DFT results

| crystal | space group | theory | result |
|---|---|---|---|
| InGa4As5 | R3m, #160 | PET-OMat-S (machine-learned potential) | shear modulus (Hill average) 33.05 GPa; Young's modulus (Hill average) 82.80 GPa; elastic constant C11 103.9 GPa; elastic constant C12 32.99 GPa; elastic constant C13 27.99 GPa; elastic constant C33 116.2 GPa |
| Cd3ZnSe4 | P-43m | r2SCAN meta-GGA | bulk modulus 55 GPa |
| VNiCu | Imm2 | DFT-LDA | calculated band gap 0.0 eV |
| VSi3C4 | P3m1 | rev-vdW-DF2 | formation energy -0.1 eV per atom |